First-principles data

- chalcopyrite CdSiSb2: r²SCAN+rVV10 shifted to the HSE06 gap long-wavelength refractive index 3.69, high-frequency dielectric constant 13.6, real part of the complex refractive index at 589 nm 4.71, Δn(λ → ∞) 0.026, refractive-index anisotropy at 589 nm 0.820, threshold energy for direct absorption of 1 per micrometer 1.17 eV
- Cd3Rb2O4 in C2/c: r²SCAN shifted to the HSE06 gap long-wavelength refractive index 1.97, high-frequency dielectric constant 3.87, real part of the complex refractive index at 589 nm 2.26, Δn(λ → ∞) 0.019, refractive-index anisotropy at 589 nm 0.114, threshold energy for direct absorption of 1 per micrometer 2.09 eV
- AgFeC2O6 in R-3: r²SCAN+U shifted to the HSE06 gap long-wavelength refractive index 1.97, high-frequency dielectric constant 3.88, real part of the complex refractive index at 589 nm 2.14, Δn(λ → ∞) 0.217, refractive-index anisotropy at 589 nm 0.218, threshold energy for direct absorption of 1 per micrometer 2.69 eV
- Cs4Fe3F10 in Cmce: r²SCAN+U shifted to the HSE06 gap long-wavelength refractive index 1.54, high-frequency dielectric constant 2.37, real part of the complex refractive index at 589 nm 1.55, Δn(λ → ∞) 0.002, refractive-index anisotropy at 589 nm 0.003, ν_d 63